DFT results

When chlorine-doped 2H-MoSe2 (P63/mmc) at a doping concentration of 2.0×10²¹ cm⁻³ (6.25% of Se sites) (no SOC, bulk layered, periodic neutral dopants at the undoped r2SCAN+rVV10 lattice constants, 3m site) is calculated with HSE06 on r2SCAN+rVV10 geometries (remark: not checked against measurements; another form is close in energy, and other methods may prefer it; its carriers are neither clearly free nor bound), the energy of the electron valley a fraction 0.25 from K toward H, referenced to the CBM, undoped host is 0.171 eV, the energy separation of the K valence valley below the VBM in the pristine host is 0.274 eV and the Δ(E_VBM − E_K) of the valence valley at K on doping is -0.036 eV.